## ScBi₃O₆(010) (space group #14), 9.2 Å thick layer
PBEsol results
ionization potential (IP): 5.4 eV

## B₃P₂As(112̄0) (space group #156), 8.1 Å thick layer
PBEsol results
ionization potential (IP): 5.5 eV

## Si₂Te₂I (space group #2), sheet, N = 4 layers
rVV10 results
ionization potential (IP): 4.9 eV

## K2NaNbO4 (space group I-4), (100) surface, 5.7 Å film
r²SCAN results
ionization potential (IP): 4.9 eV

## BaMoF6 (space group R-3m), (11-20) surface, 11.2 Å film
HISS results
ionization potential (IP): 7.7 eV

## NaBaAgSnSe₄(100) (space group #82), 3.7 Å thick layer
optB88-vdW results
ionization potential (IP): 5.9 eV

## Ga2AlAs3 (space group P31m), (10-10) surface, 18.0 Å film
GAM results
ionization potential (IP): 4.9 eV

## TiSn₂S₆ (space group #148), sheet, layer count 1
r2SCAN+D3(BJ) results
ionization potential (IP): 7.0 eV

## BaAgInP₂(100) (space group #12), 12.9 Å thick layer
vdW-DF-C09 results
ionization potential (IP): 3.5 eV

## InAs(001) (space group #136), 10.8 Å thick layer
r²SCAN results
ionization potential (IP): 5.0 eV
measured: InAs (F-43m): ionisation energy = 5.42 eV

## HgZnS2 (space group Pna21), (100) surface, 10.2 Å film
HSE12s results
ionization potential (IP): 6.5 eV

## NaIO3 (space group Pnma), (100) surface, 9.6 Å film
PBEsol results
ionization potential (IP): 7.1 eV

## HgZn4SeTe4 (space group Cm), (010) surface, 8.6 Å film
r2SCAN+rVV10 results
ionization potential (IP): 5.5 eV

## AsP (space group #11), sheet, N = 3 layers
rVV10 results
ionization potential (IP): 5.0 eV

## CoAlCl₆, neutral V_Al center in a sheet, calculated in a cell of 32 atoms
r2SCAN+rVV10 results
remark: doubtful: the run may have ended in a false, metastable or unconverged electronic or spin state
ionization potential (IP): 7.5 eV

## La₂TaN₃O(100) (space group #71), 9.9 Å thick layer
r²SCAN results
ionization potential (IP): 3.0 eV